At the HSE06 hybrid DFT level, AlInTi2C (P4/mmm, no. 123) shows a DOS within ~0.2 eV of EF of 0.531 states/eV per atom.